According to DFT (LDA), TiIrGe [P-6m2, hexagonal] has a volume of 15 Å³ per atom.

According to PET-OMat-S (machine-learned potential), NpNi2 [R-3m, rhombohedral] (remark: doubtful: it relaxed to a cell whose proportions differ from the given one's by over 8%) has a shear modulus (Hill average) of 43.24 GPa, a Young's modulus (Hill average) of 117.6 GPa, an elastic constant C11 of 199.5 GPa, an elastic constant C12 of 111.2 GPa, an elastic constant C13 of 107.1 GPa and an elastic constant C33 of 206.5 GPa.